First-principles data

formula, case, method, remark, result
the reaction Si2H6* → 2 SiH3* on Ru(0001) precovered with 2.5 acac per nm², "1.59 nm² cell, acac: acetylacetonate", rev-vdW-DF2, this method missed its lab check on clean surfaces' barriers, activation barrier for the back reaction starting from separately adsorbed products 0.86 eV
reaction SiH4* + F* → SiH3* + HF* on Si-terminated NbSi2(10-12) precovered with 16.3 F per nm², simulation cell of 1.53 nm² in the surface plane, optB88-vdW//rev-vdW-DF2, "the same calculation in rev-vdW-DF2 missed its lab check on clean surfaces' barriers; the surface itself rearranges; the layer rearranges into a higher form than its reference, and a lower one may exist; the layer has a lower arrangement that the search missed; may include a further rebuilding of the surface; only an estimate, as no saddle converged", activation barrier for the back reaction starting from separately adsorbed products 1.57 eV
the reaction SiH3CH3* → SiH2CH3* + H* on Co/Si-terminated CoSi(100) precovered with 13.7 Si per nm², 1.17 nm² cell, RPBE//rev-vdW-DF2, -, activation barrier for the back reaction starting from separately adsorbed products 1.98 eV; energy of the activated complex relative to the reactant in the gas phase 0.94 eV
the reaction HCOOH* → CHOH* + O* on Mo(321) precovered with 9.0 CO per nm², 1.11 nm² cell, r²SCAN+rVV10//rev-vdW-DF2, "the same calculation in rev-vdW-DF2 missed its lab check on clean surfaces' barriers; the layer rearranges into a higher form than its reference, and a lower one may exist; the layer has a lower arrangement that the search missed; the barrier may be too high, as the path starts above the reactants' lowest state; the search may have missed a lower arrangement of the layer", activation barrier for the back reaction starting from separately adsorbed products 1.54 eV
reaction MoO2Cl2* + Si* → MoO2Cl* + SiCl* on Si-terminated Mo3Si(110) precovered with 11.8 O per nm², simulation cell of 1.35 nm² in the surface plane, rev-vdW-DF2, "this method missed its lab check on clean surfaces' barriers; the surface itself rearranges; the layer rearranges into a higher form than its reference, and a lower one may exist; an adsorbed state may be short-lived; the layer has a lower arrangement that the search missed; the barrier may be too high, as the path starts above the reactants' lowest state", activation barrier for the back reaction starting from separately adsorbed products 4.59 eV
the reaction SiHCl3* → SiHCl2* + Cl* on Si-terminated TaSi2(10-12) precovered with 3.9 N(CH3)2 per nm², 1.53 nm² cell, rev-vdW-DF2, "this method missed its lab check on clean surfaces' barriers; the layer rearranges into a higher form than its reference, and a lower one may exist; the barrier may be too low, as DFT didn't follow the whole path", activation barrier for the back reaction starting from separately adsorbed products 1.29 eV
dissociation of adsorbed SiHCl3 into SiHCl2* and Cl* on Si-terminated CoSi2(111) bearing 6.3 CH2CHCH2 per nm², simulation cell of 1.12 nm² in the surface plane, optB88-vdW//rev-vdW-DF2, "the same calculation in rev-vdW-DF2 missed its lab check on clean surfaces' barriers; the surface itself rearranges; the layer rearranges into a higher form than its reference, and a lower one may exist; an adsorbed state may be short-lived; the search may have missed a lower arrangement of the layer; the barrier may be too low, as DFT didn't follow the whole path", activation barrier for the back reaction starting from separately adsorbed products 2.18 eV
dissociation of adsorbed SiH3Cl into SiH3* and Cl* on Si-terminated NiSi2(111) bearing 1.7 PF3 per nm², simulation cell of 1.15 nm² in the surface plane, r²SCAN+rVV10//rev-vdW-DF2, "the same calculation in rev-vdW-DF2 missed its lab check on clean surfaces' barriers; an adsorbed state may be short-lived; only an estimate, as no saddle converged", activation barrier for the back reaction starting from separately adsorbed products 1.62 eV
H2O2(ads) → OOH(ads) + H(ads) on Rh(111) at a CO precoverage of 9.9 nm⁻², simulation cell of 1.01 nm² in the surface plane, optB88-vdW//rev-vdW-DF2, the same calculation in rev-vdW-DF2 missed its lab check on clean surfaces' barriers; an adsorbed state may be short-lived, activation barrier for the back reaction starting from separately adsorbed products 0.64 eV
"dissociation of adsorbed SiH2Cl2 into adsorbed SiHCl2 and adsorbed H on Ni-terminated δ-Ni2Si(100), axes ordered b < a < c, at a CO precoverage of 5.7 nm⁻²", simulation cell of 1.05 nm² in the surface plane, optB88-vdW//rev-vdW-DF2, "the same calculation in rev-vdW-DF2 missed its lab check on clean surfaces' barriers; the layer rearranges into a higher form than its reference, and a lower one may exist", activation barrier for the back reaction starting from separately adsorbed products 0.11 eV; energy of the activated complex relative to the reactant in the gas phase -1.21 eV; ΔETS relative to the clean surface (gas-phase reference for both) 0.43 eV
the reaction Al(CH3)3* → Al(CH3)2* + CH3* on Al/Ni-terminated NiAl(110) precovered with 2.4 dmap per nm², "1.64 nm² cell, dmap: 1-dimethylamino-2-propoxide", optB88-vdW//rev-vdW-DF2, "the same calculation in rev-vdW-DF2 missed its lab check on clean surfaces' barriers; the layer rearranges into a higher form than its reference, and a lower one may exist; the layer rearranges into a lower form than its reference; the layer has a lower arrangement that the search missed; the saddle has no imaginary mode on a rigid slab", activation barrier for the back reaction starting from separately adsorbed products 0.46 eV
reaction H2* → 2 H* on Al-terminated RuAl(100) precovered with 3.7 N(CH3)2 per nm², simulation cell of 1.07 nm² in the surface plane, r²SCAN+rVV10//rev-vdW-DF2, the same calculation in rev-vdW-DF2 missed its lab check on clean surfaces' barriers; the layer has a lower arrangement that the search missed; counts from the reactant's rearranged layer, activation barrier for the back reaction starting from separately adsorbed products 1.54 eV; energy of the activated complex relative to the reactant in the gas phase 0.83 eV; ΔETS relative to the clean surface (gas-phase reference for both) 0.03 eV